Calculated properties

formula & space group & system & theory & remark & highest zone-center phonon [cm-1] \\
\hline
cubic MnSe & Fm-3m & - & GGA-PBEsol & not the ground state; without LO-TO splitting & 191 \\
tetragonal Ca2TiSnO6 & P4/mmm & - & LDA & without LO-TO splitting & 862 \\
W & P63/mmc & - & PET-OMat-S (machine-learned potential) & without LO-TO splitting & 198 \\
1T-SnSe2 & - & +0.75% uniaxial strain along [11-20] & PBE+D3(BJ) & without LO-TO splitting & 239 \\
monoclinic ordered Hf0.5Ti0.5S2 & P21/m & - & PET-OMat-S (machine-learned potential) & without LO-TO splitting & 347 \\
hexagonal WN2 & P-6m2 & - & GGA-PBE & without LO-TO splitting & 1057 \\
rhombohedral Na2TaAsO6 & R-3 & - & GGA-PBE & without LO-TO splitting & 873 \\
orthorhombic WRe2 & Fmmm & - & r²SCAN & without LO-TO splitting & 194 \\
MgNi2O3 & P-3m1 & -3% biaxial strain in the (0001) plane & PET-OMat-S (machine-learned potential) & without LO-TO splitting & 604 \\
tetragonal CdGaAlSe4 & I-4 & - & SevenNet-0 (machine-learned potential) & without LO-TO splitting & 336 \\
YCl3 & - & two-dimensional (2D) nanosheet & r²SCAN & without LO-TO splitting & 312 \\
monoclinic Sn4Ge2Se3Te3 & P2/m & - & PET-MAD-S 1.6 (machine-learned potential) & without LO-TO splitting & 157 \\